Computed values

amorphous Ge50Si6Sb14S30 (at.%)
functional: r2SCAN with HSE06's shift
remark: a learned potential made the glass
index of refraction (n) for 1550 nm light: 4.102